Calculated properties

- orthorhombic SrLaNi₂ (No. 38): r2SCAN reflectance at a wavelength of 450 nm 53 %, reflectance at a wavelength of 550 nm 52 %, reflectance at a wavelength of 633 nm 52 %, reflectance at a wavelength of 650 nm 52 %
- tetragonal YFeCoB₂ (No. 119): r2SCAN reflectance at a wavelength of 450 nm 31 %, reflectance at a wavelength of 550 nm 41 %, reflectance at a wavelength of 633 nm 46 %, reflectance at a wavelength of 650 nm 46 %
- tetragonal Pa₂GeAs₃ (No. 115): r2SCAN reflectance at a wavelength of 450 nm 54 %, reflectance at a wavelength of 550 nm 52 %, reflectance at a wavelength of 633 nm 53 %, reflectance at a wavelength of 650 nm 53 %
- hexagonal yttrium disilicide (YSi₂) (No. 191): r2SCAN reflectance at a wavelength of 450 nm 65 %, reflectance at a wavelength of 550 nm 69 %, reflectance at a wavelength of 633 nm 71 %, reflectance at a wavelength of 650 nm 71 %
- cubic Ti₈CN₇ (No. 225): r2SCAN reflectance at a wavelength of 450 nm 22 %, reflectance at a wavelength of 550 nm 45 %, reflectance at a wavelength of 633 nm 79 %, reflectance at a wavelength of 650 nm 82 %
- monoclinic W₂Rh₅Pt₅ (No. 12): r2SCAN reflectance at a wavelength of 450 nm 69 %, reflectance at a wavelength of 550 nm 70 %, reflectance at a wavelength of 633 nm 70 %, reflectance at a wavelength of 650 nm 69 %
- monoclinic Sc₄As₂SeS (No. 10): r2SCAN reflectance at a wavelength of 450 nm 33 %, reflectance at a wavelength of 550 nm 28 %, reflectance at a wavelength of 633 nm 25 %, reflectance at a wavelength of 650 nm 25 %
- hexagonal La₅Si₃C (No. 193): r2SCAN reflectance at a wavelength of 450 nm 46 %, reflectance at a wavelength of 550 nm 46 %, reflectance at a wavelength of 633 nm 45 %, reflectance at a wavelength of 650 nm 44 %
- orthorhombic HoPdGa₂ (No. 63): r2SCAN reflectance at a wavelength of 450 nm 48 %, reflectance at a wavelength of 550 nm 52 %, reflectance at a wavelength of 633 nm 54 %, reflectance at a wavelength of 650 nm 54 %
- monoclinic Hg₃Ga₂I₂ (No. 10): r2SCAN+rVV10 reflectance at a wavelength of 450 nm 32 %, reflectance at a wavelength of 550 nm 34 %, reflectance at a wavelength of 633 nm 42 %, reflectance at a wavelength of 650 nm 43 %
- B20 RhSi (P213): r2SCAN reflectance at a wavelength of 450 nm 47 %, reflectance at a wavelength of 550 nm 44 %, reflectance at a wavelength of 633 nm 37 %, reflectance at a wavelength of 650 nm 36 %
- rhombohedral PdPt₂Sn₄ (No. 166): r2SCAN reflectance at a wavelength of 450 nm 57 %, reflectance at a wavelength of 550 nm 54 %, reflectance at a wavelength of 633 nm 59 %, reflectance at a wavelength of 650 nm 59 %